DFT results

ZnGa2GeN4 (space group P-42m), temperature: 300, grain: 20
functional: Boltzmann equation in r2SCAN
mean lattice thermal conductivity at 300 K by the Boltzmann equation in r2SCAN: 90.01 W/(m K)
lattice thermal conductivity in its worst direction at 300 K by the Boltzmann equation in r2SCAN: 88.67 W/(m K)
ratio of the best direction's lattice thermal conductivity to the worst's at 300 K by the Boltzmann equation in r2SCAN: 1.05
mean width of the phonons, as a share of their frequency, at 300 K by the Boltzmann equation in r2SCAN: 0.26 %
share of the lattice thermal conductivity that is tunnelling between modes at 300 K by the Boltzmann equation in r2SCAN: 0.14 %
mean lattice thermal conductivity in r2SCAN at 300 K in grains of 20 nm: 12.5 W/(m K)

phenakite-type Be2GeO4, temperature: 300
functional: Boltzmann equation in r2SCAN
mean lattice thermal conductivity at 300 K by the Boltzmann equation in r2SCAN: 32.70 W/(m K)
lattice thermal conductivity in its worst direction at 300 K by the Boltzmann equation in r2SCAN: 27.61 W/(m K)
ratio of the best direction's lattice thermal conductivity to the worst's at 300 K by the Boltzmann equation in r2SCAN: 1.55
mean width of the phonons, as a share of their frequency, at 300 K by the Boltzmann equation in r2SCAN: 0.40 %
share of the lattice thermal conductivity that is tunnelling between modes at 300 K by the Boltzmann equation in r2SCAN: 2.00 %

hafnia (HfO2) (space group No. 60), temperature: 300
functional: Boltzmann equation in r2SCAN
mean lattice thermal conductivity at 300 K by the Boltzmann equation in r2SCAN: 13.26 W/(m K)
lattice thermal conductivity in its worst direction at 300 K by the Boltzmann equation in r2SCAN: 9.67 W/(m K)
ratio of the best direction's lattice thermal conductivity to the worst's at 300 K by the Boltzmann equation in r2SCAN: 1.57
mean width of the phonons, as a share of their frequency, at 300 K by the Boltzmann equation in r2SCAN: 1.34 %
share of the lattice thermal conductivity that is tunnelling between modes at 300 K by the Boltzmann equation in r2SCAN: 2.43 %
measured: HfO2 (phase not stated): thermal conductivity = 1.7 W/(m K) (typical insulator ceramic)

CuZnAuSiTe4 (space group No. 82), temperature: 300
functional: Boltzmann equation in r2SCAN+rVV10
mean lattice thermal conductivity at 300 K by the Boltzmann equation in r2SCAN: 1.57 W/(m K)
lattice thermal conductivity in its worst direction at 300 K by the Boltzmann equation in r2SCAN: 1.29 W/(m K)
ratio of the best direction's lattice thermal conductivity to the worst's at 300 K by the Boltzmann equation in r2SCAN: 1.32
mean width of the phonons, as a share of their frequency, at 300 K by the Boltzmann equation in r2SCAN: 3.67 %
share of the lattice thermal conductivity that is tunnelling between modes at 300 K by the Boltzmann equation in r2SCAN: 6.44 %